Calculated properties

| crystal | theory | Hirshfeld charge on the Nb in the product [e] |
|---|---|---|
| gas-phase reaction of Nb((CH3)3CN)(N(CH3)2)3 with N2H4 to form the addition product Nb((CH3)3CNH)(N(CH3)2)3(NH2NH) | ωB97X-D3(BJ) | 0.82 |